| compound | method | remark | result |
|---|---|---|---|
| AgNbO3/CaSnO3 on KTaO3(001) | a dielectric-dependent hybrid+SOC | this method failed a lab check: barrier for electrons | electron barrier from AgNbO3 into CaSnO3 1.08 eV |
| interface of Ge with Si0.9375Ge0.0625 (substrate: Si0.75Ge0.25(001)) | HSE06+SOC | - | electron barrier from Ge into Si0.9375Ge0.0625 -0.503 eV; hole barrier from Ge into Si0.9375Ge0.0625 0.897 eV; theoretical band gap of Ge 0.583 eV; theoretical band gap of Si0.9375Ge0.0625 0.978 eV |